With r2SCAN meta-GGA, we obtain for rhombohedral Al$_{3}$InAu$_{2}$ in R$\bar{3}$m, No. 166 a D$_{calc}$ of 8.43 g/cm3, an energy relative to the most stable decomposition products of 24 meV per atom, an E$_{coh}$ per atom of 3.75 eV atom⁻¹ and a DOS at the Fermi level of 0.27 per eV per atom.
Calculations on Cs2Ni(CN)4 in I4/mcm with r2SCAN meta-GGA yield a D$_{calc}$ of 3.07 g/cm3, an energy relative to the most stable decomposition products of 67 meV per atom and an E$_{coh}$ per atom of 5.25 eV atom⁻¹.